| formula | symmetry | functional | result |
|---|---|---|---|
| half-Heusler CoTiAs | No. 216 | r²SCAN + SOC | ΔSO 0.050 eV; SOC-induced valence-band spin splitting 0.00 meV; energy separation of the spin-split conduction bands 0.00 meV; spin-splitting parameter α of the conduction band 0.06 eV Å |
| yttrium titanium oxysulfide (Y2Ti2O5S2) | No. 139 | r²SCAN + SOC | ΔSO 0.12 eV; SOC-induced valence-band spin splitting 0.00 meV; coefficient α of the SOC-induced valence-band spin splitting 0.00 eV Å; energy separation of the spin-split conduction bands 0.00 meV; spin-splitting parameter α of the conduction band 0.00 eV Å |
| GaKAsH | No. 156 | r²SCAN + SOC | ΔSO 0.24 eV; SOC-induced valence-band spin splitting 0.00 meV; energy separation of the spin-split conduction bands 0.00 meV; spin-splitting parameter α of the conduction band 0.12 eV Å |
| ordered Mg0.25Cd0.25Zn0.5Se | No. 121 | r²SCAN + SOC | ΔSO 0.37 eV; SOC-induced valence-band spin splitting 0.00 meV; energy separation of the spin-split conduction bands 0.00 meV |
| Na2CoH5 | P4/mmm | r²SCAN + SOC | ΔSO 0.11 eV; SOC-induced valence-band spin splitting 0.00 meV; coefficient α of the SOC-induced valence-band spin splitting 0.00 eV Å; energy separation of the spin-split conduction bands 0.00 meV; spin-splitting parameter α of the conduction band 0.00 eV Å |
| NiK2Cl6 | No. 225 | r²SCAN + SOC | ΔSO 0.070 eV; SOC-induced valence-band spin splitting 0.00 meV; coefficient α of the SOC-induced valence-band spin splitting 0.00 eV Å; energy separation of the spin-split conduction bands 0.00 meV; spin-splitting parameter α of the conduction band 0.00 eV Å |
| Sr6TeSe5 | C2/m | r²SCAN + SOC | ΔSO 0.52 eV; SOC-induced valence-band spin splitting 0.00 meV; coefficient α of the SOC-induced valence-band spin splitting 0.00 eV Å; energy separation of the spin-split conduction bands 0.00 meV; spin-splitting parameter α of the conduction band 0.00 eV Å |
| Li4CaAs2 | R-3m | r²SCAN + SOC | ΔSO 0.26 eV; SOC-induced valence-band spin splitting 0.00 meV; coefficient α of the SOC-induced valence-band spin splitting 0.00 eV Å; energy separation of the spin-split conduction bands 0.00 meV; spin-splitting parameter α of the conduction band 0.00 eV Å |
| caesium hexafluoroplatinate(IV) (Cs2PtF6) | No. 164 | r²SCAN + SOC | ΔSO 0.68 eV; SOC-induced valence-band spin splitting 0.00 meV; coefficient α of the SOC-induced valence-band spin splitting 0.00 eV Å; energy separation of the spin-split conduction bands 0.00 meV; spin-splitting parameter α of the conduction band 0.00 eV Å |
| Ga4InCuTe8 | No. 111 | r²SCAN + SOC | ΔSO 0.52 eV; SOC-induced valence-band spin splitting 0.00 meV; coefficient α of the SOC-induced valence-band spin splitting 0.24 eV Å; energy separation of the spin-split conduction bands 30 meV; spin-splitting parameter α of the conduction band 0.70 eV Å |
| Ba4LiSb3O12 | No. 229 | r²SCAN + SOC | ΔSO 0.021 eV; SOC-induced valence-band spin splitting 0.00 meV; coefficient α of the SOC-induced valence-band spin splitting 0.00 eV Å; energy separation of the spin-split conduction bands 0.00 meV; spin-splitting parameter α of the conduction band 0.00 eV Å |
| PaCsSe3 | No. 221 | r²SCAN + SOC | ΔSO 0.21 eV; SOC-induced valence-band spin splitting 0.00 meV; coefficient α of the SOC-induced valence-band spin splitting 0.00 eV Å; energy separation of the spin-split conduction bands 0.00 meV; spin-splitting parameter α of the conduction band 0.00 eV Å |
| MgCa5Te6 | No. 12 | r²SCAN + SOC | ΔSO 0.87 eV; SOC-induced valence-band spin splitting 0.00 meV; coefficient α of the SOC-induced valence-band spin splitting 0.00 eV Å; energy separation of the spin-split conduction bands 0.00 meV; spin-splitting parameter α of the conduction band 0.00 eV Å |
| strontium pyrotantalate (Sr2Ta2O7) | No. 227 | r²SCAN + SOC | ΔSO 0.020 eV; SOC-induced valence-band spin splitting 0.00 meV; coefficient α of the SOC-induced valence-band spin splitting 0.00 eV Å; energy separation of the spin-split conduction bands 0.00 meV; spin-splitting parameter α of the conduction band 0.00 eV Å |
| Ca3SeS2 | No. 71 | r²SCAN + SOC | ΔSO 0.22 eV; SOC-induced valence-band spin splitting 0.00 meV; coefficient α of the SOC-induced valence-band spin splitting 0.00 eV Å; energy separation of the spin-split conduction bands 0.00 meV; spin-splitting parameter α of the conduction band 0.00 eV Å |
| Mg2BaP2 | No. 164 | r²SCAN + SOC | ΔSO 0.079 eV; SOC-induced valence-band spin splitting 0.00 meV; coefficient α of the SOC-induced valence-band spin splitting 0.00 eV Å; energy separation of the spin-split conduction bands 0.00 meV; spin-splitting parameter α of the conduction band 0.00 eV Å |
| rock-salt calcium sulphide | No. 225 | r²SCAN + SOC | ΔSO 0.090 eV; SOC-induced valence-band spin splitting 0.00 meV; coefficient α of the SOC-induced valence-band spin splitting 0.00 eV Å; energy separation of the spin-split conduction bands 0.00 meV; spin-splitting parameter α of the conduction band 0.00 eV Å |
| ordered BeGe0.5Si0.5P2 | No. 82 | r²SCAN + SOC | ΔSO 0.069 eV; SOC-induced valence-band spin splitting 0.00 meV; energy separation of the spin-split conduction bands 0.00 meV |
| GaCuI3Br | No. 1 | r²SCAN + SOC | ΔSO 0.31 eV; SOC-induced valence-band spin splitting 8 meV; coefficient α of the SOC-induced valence-band spin splitting 0.18 eV Å; energy separation of the spin-split conduction bands 8 meV; spin-splitting parameter α of the conduction band 0.21 eV Å |
| ThSrRb2Se4 | No. 10 | r²SCAN + SOC | ΔSO 0.28 eV; SOC-induced valence-band spin splitting 0.00 meV; coefficient α of the SOC-induced valence-band spin splitting 0.00 eV Å; energy separation of the spin-split conduction bands 0.00 meV; spin-splitting parameter α of the conduction band 0.00 eV Å |
| CdCuAgSiTe4 | No. 82 | r²SCAN + SOC | ΔSO 0.54 eV; SOC-induced valence-band spin splitting 1 meV; coefficient α of the SOC-induced valence-band spin splitting 0.19 eV Å; energy separation of the spin-split conduction bands 0.00 meV; spin-splitting parameter α of the conduction band 0.12 eV Å |
| CdZnSe2 | I-42d | r²SCAN + SOC | ΔSO 0.36 eV; SOC-induced valence-band spin splitting 0.00 meV; coefficient α of the SOC-induced valence-band spin splitting 0.07 eV Å; energy separation of the spin-split conduction bands 0.00 meV |
| Rb6BrF5 | No. 12 | r²SCAN + SOC | ΔSO 0.38 eV; SOC-induced valence-band spin splitting 0.00 meV; coefficient α of the SOC-induced valence-band spin splitting 0.00 eV Å; energy separation of the spin-split conduction bands 0.00 meV; spin-splitting parameter α of the conduction band 0.00 eV Å |
| CsAcSe2 | R-3m | r²SCAN + SOC | ΔSO 0.44 eV; SOC-induced valence-band spin splitting 0.00 meV; coefficient α of the SOC-induced valence-band spin splitting 0.00 eV Å; energy separation of the spin-split conduction bands 0.00 meV; spin-splitting parameter α of the conduction band 0.00 eV Å |